Calculated properties

## CaMgFe4O8 [R3m]
PET-OMat-S (machine-learned potential) results
wavenumber of the lowest-lying optical phonon at the Brillouin zone centre (negative if imaginary): 119.3 cm^-1